Simulation summary

According to GFN1-xTB (tight binding), monoclinic Ga5AlN6 in Cm (at 7.5 GPa) has a volume of 12.0 A^3/atom.
According to AM05, hexagonal ordered Ni2Ge0.5Sn0.5 in P-6m2 (at 7.5 GPa) has a density of states within about 0.2 eV of the Fermi energy of 0.599 states/eV per atom.